Calculated properties

crystal, case, theory, remark, result
TiF4 adsorbed on α-cristobalite SiO2(101) with 4.9 single silanols per nm², "coverage 0.61 per nm², intact", rev-vdW-DF2//r2SCAN+rVV10, the same calculation in r2SCAN+rVV10 missed its lab check, Ead (negative values indicate attraction to the surface) -0.76 eV
"Co(CO)₃(NO) adsorbed on clean Si(100)-(2×2), primitive cell, buckled dimers", "not dissociated, surface concentration 0.85E14 cm-2", r2SCAN+rVV10, this method missed its lab check, Ead (negative values indicate attraction to the surface) -2.54 eV
EtSH adsorbed on bare α-Al2O3(0001), "not dissociated, surface concentration 0.73E14 cm-2", RPBE-D3//r2SCAN+rVV10, not checked against measurements, Ead (negative values indicate attraction to the surface) -1.34 eV
"TiCl₄ on the chlorinated (-111) surface of monoclinic HfO₂, carrying 2.3 terminal and 6.9 bridging Cl per nm²", "not dissociated, surface concentration 0.76E14 cm-2", RPBE-D3//r2SCAN+rVV10, not checked against measurements, Ead (negative values indicate attraction to the surface) -0.39 eV
"B2H6 adsorbed on Mo(110), with half a layer of O in threefold hollows (2×1)", "coverage 0.89 per nm², intact", rev-vdW-DF2, "not checked against measurements; at best metastable, as a reacted form is lower in r2SCAN+rVV10", Ead (negative values indicate attraction to the surface) -0.39 eV
CH₃OH on Ru(10-15), -, r2SCAN+rVV10//rev-vdW-DF2, the same calculation in rev-vdW-DF2 missed its lab check, "adsorption energy, with more negative values meaning stronger binding -1.19 eV; formation energy referenced to gas-phase CH₄, H₂O and H₂ 0.08 eV"